Crystal	Space group	Case	Functional	Remark	Result
amorphous InZnO_x (In/Zn = 1/3)	-	Zn atom (with a share of the trapped electrons; neighbours O at 1.92, 1.95 and 2.33 Å; nearest metal In at 2.51 Å; 2.68 Å from the defect) at interstitial H (charge -1; as a hydroxyl; nearest metals Zn at 2.5 Å, Zn at 2.6 Å, Zn at 2.7 Å, Zn at 2.7 Å and In at 2.9 Å)	LAK ΔSCF on r²SCAN geometries	not checked against measurements; a learned potential made the glass; it may ionize in a larger cell; metals trap two of the electrons, and in HSE06 such forms are almost never as stable as charge +1; includes a lasting rearrangement of the glass; without the cell's charged background, about 0.2 eV higher per unit of positive charge	Zn 2p BE shift vs. mean Zn BE of the defect-free film 0.16 eV
rearranged form of fluorinated wurtzite ZnO(10-10), with F	-	recoil ejection of O from the surface, O atom 1.75 Å below the topmost atom, with 4 O-Zn bonds to the surface, recoil along the outward surface normal, 1.34 nm² cell, 0 K	r²SCAN molecular dynamics	not checked against measurements	residual outward Ek of escaped O (est., E_recoil = 7.915 eV) 0.21 eV; residual outward Ek of escaped O (est., E_recoil = 10.13 eV) 2.67 eV
ordered inverse spinel Zn2SnO4	P4122, tetragonal	substitutional Ti on the Zn site, site 4a, first shell 6 × O at 2.13 Å on average, μi = μi(elemental)	rev-vdW-DF2 with HSE06 band edges	not checked against measurements	formation energy with the Fermi level at midgap -5.58 eV; energetically most favorable charge state, Fermi level halfway between VBM and CBM 2 e
w-InN	-	substitutional La on the In site, electrically neutral	r2SCAN	-	smallest eigenvalue of the on-site force-constant matrix of La 11.9 eV/Å²; intermediate principal value of the onsite force-constant tensor Φii of the lanthanum atom 13.8 eV/Å²; largest eigenvalue of the on-site force-constant matrix of La 13.8 eV/Å²
Ir(CH2CHCH2)2* dissociation to Ir(CH2CHCH2)(CH2CHCH)* + H* at the (100) surface of iridium	-	-	r²SCAN+rVV10//rev-vdW-DF2	this method puts whole depositions too far uphill	reaction energy at infinite separation of the adsorbed species -0.50 eV
AlEt3 adsorbed on GaN(0001), with OH on three in four of the top Ga atoms and H2O on the rest	-	0.95 intact molecules per nm²	ωB97M-V//r²SCAN+rVV10	not checked against measurements; the slab has an unscreened polarization field; counts from the monomer, though the vapour can be largely dimers; the surface is metastable, as it has a lower form; at best metastable, as a reacted form is lower in r2SCAN+rVV10	ΔE_ads (negative means binding) -1.30 eV
gas-phase electron-impact dipolar dissociation of W(CO)5(C5H5N) to W(CO)5⁻ + C5H5N⁺ + e⁻	-	py: pyridine	B2GP-PLYP-D3(BJ)//ωB97X-D3(BJ)	not checked against measurements	thermochemical threshold Eth(0 K) 8.81 eV
β-Ga2O3	C2/m	S on O's site, on the O site with 3 Ga neighbours at a mean 1.91 Å, net spin 0 μB at charge +2 and 1 μB at charge +1	HISS + one-dimensional multiphonon theory with HSE06 coupling	a lower electronic state was found; one charge is never the lowest (negative U); one vibration describes it poorly; from an extrapolated curve; other routes probably dominate; such values missed their lab check badly, and real capture can be far faster	σn(T = 300 K) for direct multiphonon capture of an electron at a defect of charge +2 2.1e-14 cm²